rock-salt ScN (space group Fm3̄m) by r²SCAN -> mean surface energy of the equilibrium shape 1.36 J/m², share of the equilibrium shape on its main form of face 100 %, flatness of the equilibrium shape 1, elongation of the equilibrium shape 1, sphericity of the equilibrium shape 0.81, formation energy of a 5 nm particle -2.036 eV per atom
AlF3 (space group P6/mmm) by r²SCAN -> mean surface energy of the equilibrium shape 0.87 J/m², share of the equilibrium shape on its main form of face 63 %, flatness of the equilibrium shape 1, elongation of the equilibrium shape 1.31, sphericity of the equilibrium shape 0.91, formation energy of a 5 nm particle -3.771 eV per atom
As12 Ba5 K2 Mg4 Mn8 (space group I4/mmm) by r2SCAN+rVV10 -> mean surface energy of the equilibrium shape 0.46 J/m², share of the equilibrium shape on its main form of face 66 %, flatness of the equilibrium shape 4.13, elongation of the equilibrium shape 1, sphericity of the equilibrium shape 0.67, formation energy of a 5 nm particle -0.847 eV per atom
B2 K1 Na2 Pd6 Sr1 (space group P6/mmm), face: (0 0 1) by r²SCAN -> mean surface energy of the equilibrium shape 0.67 J/m², flatness of the equilibrium shape 1.96, elongation of the equilibrium shape 1, sphericity of the equilibrium shape 0.87, formation energy of a 5 nm particle -0.268 eV per atom, share of the equilibrium shape on {0001} 38 %
HfTa3C4 (space group Pm-3m) by r²SCAN -> mean surface energy of the equilibrium shape 1.71 J/m², flatness of the equilibrium shape 1, elongation of the equilibrium shape 1, formation energy of a 5 nm particle -0.619 eV per atom
K3NaIr8Zn4Ge8 (space group P4mm) by r2SCAN+rVV10 -> mean surface energy of the equilibrium shape 0.42 J/m², share of the equilibrium shape on its main form of face 76 %, flatness of the equilibrium shape 6.34, elongation of the equilibrium shape 1, sphericity of the equilibrium shape 0.56, formation energy of a 5 nm particle -0.193 eV per atom
Al (space group P6₃/mmc) by r²SCAN -> mean surface energy of the equilibrium shape 0.97 J/m², share of the equilibrium shape on its main form of face 51 %, flatness of the equilibrium shape 1, elongation of the equilibrium shape 1.01, sphericity of the equilibrium shape 0.91, formation energy of a 5 nm particle 0.133 eV per atom [experiment: Al (Fm-3m): mean surface energy = 1.14 J/m² (in ultra high vacuum or helium)]
sodium nickel oxide Na₂Ni₃O₇ (space group P6₃/m) by r2SCAN+U (remark: with most of the surface rearranged) -> mean surface energy of the equilibrium shape 1.22 J/m², flatness of the equilibrium shape 1, elongation of the equilibrium shape 1.04, sphericity of the equilibrium shape 0.95, formation energy of a 5 nm particle -0.967 eV per atom